Calculated properties

According to LDA, AsAuCa2 (space group Fm-3m, #225) (remark: without LO-TO splitting) has a highest zone-center phonon frequency of 201 cm-1.
According to r²SCAN, Al2O4Sr (space group Pnma, #62) (at 2.5 GPa) has a lattice constant a of 9.184 Å, a lattice constant b of 2.896 Å, a lattice constant c of 10.55 Å, a density of 4.866 g/cm³, a mean distance to the nearest neighbour of 1.992 Å and a shortest distance from Sr to its first shell of neighbours of 2.420 Å.
At the HSE06 level, ClCsO6Pd (space group P312, #149) shows a density of 4.493 g/cm³, a mean distance to the nearest neighbour of 1.844 Å, a lattice constant a of 4.840 Å, a lattice constant c of 6.754 Å and a mean distance from the Cl site to its 6 nearest neighbours of 1.659 Å.
According to PET-MAD-S 1.6 (machine-learned potential), FLaPbS2 (space group P4/nmm, #129) (on the lattice of BaLaS2F) has a lowest optical phonon at the zone centre (negative if imaginary) of -60.69 cm⁻¹.
At the LDA level, Ca3Ga2O6 (space group I4/mmm, #139) (at 6 GPa) shows a volume of 11.5 Å³/atom.
At the GGA-PBEsol level, BeCd2S4Zn (space group R3m, #160) (+1.2% uniaxial strain along [11-20]) shows a computed band gap of 1.48 eV.
According to GGA-PBEsol, Be4O3S (space group Amm2, #38) (-2% biaxial strain in the (001) plane) (remark: without LO-TO splitting) has a highest zone-center phonon frequency of 920 cm-1.
According to optPBE-vdW, AuClINa (space group R3m, #160) has a hole mass (harmonic mean over directions) of 1.174 m_e.
At the HSE06 level, CaAg3Ga2 (space group Cmmm) (+2% biaxial strain in the (001) plane, other dimensions held) (remark: doubtful) shows an energy relative to the unstrained cell of 7.032 meV/atom.
At the r2SCAN+rVV10 level, HgPbSe2 (space group R3m, #160) shows a computed smallest direct gap of 0.876 eV.
At the HSE06 level, Nb2AsP (space group R3m) shows a computed band gap of 0.00 eV.
At the r²SCAN level, CdMnO3Zn (space group P-3m1, #164) (remark: not the ground state) shows a density of states within about 0.4 eV of the Fermi level of 0.224 states/eV per atom, a spin polarisation near the Fermi level of 97.92 % and a largest spin moment on one atom of 4.396 μB.